First-principles data

formula; system; theory; remark; isotropic ¹⁷O hyperfine coupling [MHz]; principal ¹⁷O hyperfine value (smallest in size) [MHz]; principal ¹⁷O hyperfine value (middle in size) [MHz]; principal ¹⁷O hyperfine value (largest in size) [MHz]
InGaZnO4 with an amorphous structure; "O atom (neighbours Ga at 2.04 Å (which has 5 O), In at 2.12 Å (6 O), In at 2.13 Å (5 O), In at 2.49 Å (5 O); 2.61 Å from the defect) at an O vacancy (charge +1; the missing O was bonded to 3 In and 1 Zn; nearest metals In at 2.1 Å, In at 2.3 Å, In at 2.4 Å, Zn at 2.4 Å and Zn at 3.0 Å)"; r²SCAN; "not checked against measurements; a learned potential made the glass; it may ionize in a larger cell; this form is never the stable one in HSE06"; -89.0; -82.0; -83.0; -102